Calculated properties

Task: estimate the HSE06 ΔSCF on r2SCAN+rVV10 geometries result for a B atom (in BCl2; bonded to 2 Cl, and to N of the surface) of the adsorbed product of the step N-H* + BCl3 → N-BCl2* + HCl on (0001) surface of β-Si3N4 with NH2 and NH coverages of 6.0 and 6.0 nm⁻² (adsorbate coverage of 0.67 per nm²) (remark: not checked against measurements; the product may have lower forms; less sure, as electrons probably drifted into a level that the hole pulls down).
Answer: ΔBE(B 1s) vs. gas-phase BCl3 (reference B bonded to 3 Cl) -3.78 eV

Q: What does HSE06 at r2SCAN's lattice give for B on Si's site next to Ge on Si's site in diamond cubic Si [Fd-3m] (charge -1, C3v symmetry, local vibrational mode: the highest of 2, 2-fold degenerate)?
A: The harmonic vibrational frequency (64-site supercell, single k-point) is 642 cm-1.

Q: What does DFT (r2SCAN) give for a Ga atom (neighbours O at 1.82, 1.83, 1.87 and 1.88 Å; nearest metal Ga at 2.90 Å; 4.58 Å from the defect) at an O vacancy holding one H (charge 0; as H on metal; the missing O was bonded to 4 Ga; nearest metals Ga at 1.6 Å, Ga at 2.0 Å, Ga at 2.2 Å, Ga at 2.2 Å and Ga at 3.3 Å) in amorphous Ga2O3 (remark: a learned potential made the glass; it may ionize in a larger cell; this form is never the stable one in HSE06)?
A: The integrated s spin density within the atom's PAW sphere is 0.005 electrons, the spin-up minus spin-down p occupancy of the atom's PAW sphere is 0.005 electrons and the d contribution to the atomic spin moment inside the PAW sphere is 0.001 electrons.

Task: estimate the PW6B95-D3(BJ)//ωB97X-D3(BJ) result for the gas-phase ligand exchange ScCp3 + Al(CH3)3 → Sc(CH3)Cp2 + Al(CH3)2Cp (remark: not checked against measurements).
Answer: Δ_rH(298 K) 58.1 kJ mol⁻¹

Q: What does r2SCAN on r2SCAN+rVV10 geometries give for the Mg-on-Ti substitution at the (101) wall between head-to-tail 90° domains in tetragonal PbTiO3 (defect of charge -2 located at (0.5, 0.5, 0.5) in the paraelectric parent cell, one per 89 Å² of wall area) (remark: not checked against measurements; a lower bound)?
A: The ΔE‡ for motion of the undefected domain wall, same area of wall is 0.047 eV.

Q: What does RPBE give for tungsten disilicide [I4/mmm] (C11b-type structure, fully relaxed shear deformation in the (013)[100] system)?
A: The true stress in shear at 18.8% strain is 26.1 GPa, the true stress in shear at 21% strain is 25.5 GPa and the true stress in shear at 24.5% strain is 21.0 GPa.

Task: estimate the r2SCAN ΔSCF on r2SCAN+rVV10 geometries result for a surface Si atom (bonded to 3 O, and to O of the adsorbate; 1.2 Å below the adsorbate-free surface's top heavy atom) beside reacted RuO4 (turned into CH3O4Ru (with CH3 from the slab, on Si)) on amorphous SiO2 surface with Si-CH3 species at an areal density of 4.1 nm⁻² (adsorbate coverage of 0.69 per nm²) (remark: its lab check passed, but had no case like this; one small patch, and a learned potential made the glass; other products may be lower).
Answer: Si 2p3/2 core ionization energy (relative to the vacuum level of the surface with no adsorbate, calibrated using one experimental peak) 107.88 eV, Si 2p3/2 BE shift from the substrate signal -0.20 eV, initial-state component of the Si 2p3/2 binding energy shift with respect to the substrate line -0.15 eV and final-state contribution to the Si 2p3/2 core-level shift relative to the substrate peak -0.05 eV

Q: What does r2SCAN-D4//ωB97X-D3(BJ) give for the gas-phase ion-pair formation e⁻ + Si(nPr)F3 → Si(nPr)F2⁺ + F⁻ + e⁻ (remark: not checked against measurements)?
A: The thermodynamic threshold (T = 0 K) is 10.82 eV.

Q: What does transition-state theory on r2SCAN+rVV10 give for the reaction RuCp2 → C10H9Ru* + H* (by C-H scission, on the surface's metal atoms; RuCp2 = bis(cyclopentadienyl)ruthenium) at a full inhibitor layer of aniline (bound by aniline → C6H6N* + ½ H2; 4.5 per nm²), less one molecule per cell, on clean TiN(100) (1.78 nm² supercell, gas pressure 10 Pa) (remark: not checked against measurements; an unconfirmed saddle; with estimated vibrations)?
A: The Arrhenius activation energy of the reaction from the adsorbed state at 250 °C is 1.11 eV, the log10(A / s⁻¹) for the reaction from the adsorbed state at 250 °C is 12.8, the lg(k/s⁻¹) for the reaction starting from the adsorbed state, 250 °C is 2.1 and the base-10 logarithm of the reactive sticking coefficient, 250 °C is -2.2.

Task: estimate the ωB97M-V/C-PCM//B3LYP-D4 result for the aqueous cleavage of the Ge-Si bond of GeH-Si at a corner of a ten-atom cage cut from silicon and capped with H, as on a (111) face, with Si elsewhere (a cluster model of SiGe) by water (direct pathway with no adduct intermediate, in pure water, 3 extra water molecules treated explicitly) (remark: this method missed its lab check).
Answer: free energy of the pre-reaction complex with respect to the isolated reactants at 25 °C 30.6 kJ mol⁻¹, TS1 Gibbs energy minus the sum of the isolated reactant Gibbs energies (Ge-O formation, Ge-Si scission, T = 25 °C) 203.0 kJ mol⁻¹, relative Gibbs energy ΔG of the intermediate (bond cleaved, incoming group bound to the central atom, 25 °C, separated reactants as zero) 191.0 kJ mol⁻¹ and Gibbs free energy of the product complex relative to the separated reactants at 25 °C 48.8 kJ mol⁻¹

Q: What does ωB97M(2)//PBE0-D3(BJ) give for the gas-phase reaction Hf(vinyl)(OMe)3 → HfH(OMe)3 + C2H2 (remark: not checked against measurements)?
A: The one-step enthalpy of the transition state relative to the reactants at 298 K is 201.3 kJ mol⁻¹.

Task: estimate the hybrid DFT (HSE06) result for diffusion of the C_{O}-Vac_{O} complex in o-hafnium oxide [Pca2_1] (path: the lowest for long-range travel along one line, charge 0) (remark: a rival form or path lies close; not checked against measurements).
Answer: ΔP_min, lowest principal value of the transition-state elastic dipole tensor less the orientational average of the ground-state one (P > 0 for expansion) -2.0 eV, ΔP_2 (ΔP_1 ≤ ΔP_2 ≤ ΔP_3), principal values of the saddle-point elastic dipole minus the orientation-averaged ground-state dipole, positive = expansive 9.8 eV and maximum eigenvalue of the elastic dipole difference P_saddle − ⟨P_gs⟩, with ⟨ ⟩ the average over orientations (positive = expansive) 15.4 eV

Q: What does detailed balance with unit sticking on r2SCAN+rVV10//rev-vdW-DF2 give for C2H2 adsorbed on tetragonal MoSi2(110) with mixed Mo/Si termination (remark: the same calculation in rev-vdW-DF2 missed its lab check on binding energies)?
A: The log10 of the rate constant for desorption in s⁻¹ at 200 °C is -17.4, the log10 of the rate constant for desorption in s⁻¹ at 300 °C is -11.4 and the log10 of the rate constant for desorption in s⁻¹ at 400 °C is -7.1.

Task: estimate the rev-vdW-DF2 result for Al(hfac)(CH3) adsorbed on Rh(111) (hfac: hexafluoroacetylacetonate).
Answer: net Bader charge of the adsorbate -0.10 e, ΔΦ_ads at an area of 1.57 nm² per adsorbate 0.04 eV and harmonic ν_max of the adsorbate 3055 cm-1

Q: What does r2SCAN with semicore states give for an O atom (bonded to 1 In and 3 Zn at 1.91 to 2.15 Å) in amorphous In-Zn-O with In:Zn = 1:3 (defect-free, melt-quenched sample 2) (remark: such values missed their lab check; a learned potential made the glass; the sign means little, as η is near 1)?
A: The ¹⁷O C_Q is -1.57 MHz.

Q: What does B2GP-PLYP-D3(BJ)//ωB97X-D3(BJ) give for the gas-phase dissociative ionization e⁻ + InMe2(NEtMe) → InMe2⁺ + NEtMe + 2 e⁻ (remark: not checked against measurements)?
A: The thermodynamic threshold (T = 0 K) is 8.50 eV.